{"compound": "Ta2V2CN3", "space_group": "P3m1", "system": "(11-20) facet, 4.7 Å thick film", "method": "HSE12", "workfunction [eV]": 3.75}
{"compound": "LuNi4Cd", "space_group": "F-43m", "system": "neutral vacant Ni site (VNi), calculated in a cell of 24 atoms", "method": "MGGAC", "N(E) within ~0.4 eV of EF [states/eV per atom]": 0.807}
{"compound": "Cs2PbCl6 (caesium hexachloroplumbate(IV))", "space_group": "P-3m1", "method": "PBEsol", "static dielectric constant": 7.5}
{"compound": "ordered CdS0.75Te0.25", "space_group": "Pm", "system": "neutral vacant Cd site (VCd) (site 2 of 4), 32-atom host supercell, chemical potentials taken from the elemental phases", "method": "MACE-MPA-0 (machine-learned potential)", "ΔEf [eV]": 2.17}